Calculated properties

| Formula | Space group | Case | Functional | Result |
|---|---|---|---|---|
| Mg2ScY3 | P4/mmm, no. 123 | uniaxial strain ε = -1.5% along [100] | HSE06 | calculated electronic band gap 0.00 eV |
| Ba2O6SnTi | Fm-3m, no. 225 | - | HSE06 | calculated lowest direct bandgap 4.537 eV |